Computed values

Compound, Case, Method, Remark, Hf 4f7/2 binding energy shift relative to the substrate peak [eV], Hf 4f7/2 initial-state shift vs. the substrate line [eV], "Hf 4f7/2 XPS shift due to final-state effects, measured from the substrate's own peak [eV]"
bare monoclinic HfO2(-111), "surface Hf atom (bonded to 5 O, and to Cl of the adsorbate; 0.8 Å below the adsorbate-free surface's top heavy atom) beside the adsorbed product of the step TiCl3* → TiCl2* + Cl* (earlier: TiCl4 dissociates at its bond to Cl), coverage 0.76 per nm²", r²SCAN ΔSCF on r²SCAN+rVV10 geometries, "its lab check passed, but had no case like this; the product may have lower forms; less sure for a transition metal in a compound", 0.04, -0.13, 0.17